Computed values

With DD-RSH-CAM with spin-orbit coupling, we obtain for CuHg2BS4 [I-4] a calculated electronic band gap of 1.49 eV.

Calculations on LiSr2Mg2AlN4 [P21/c] with r2SCAN yield a calculated electronic band gap of 2.49 eV.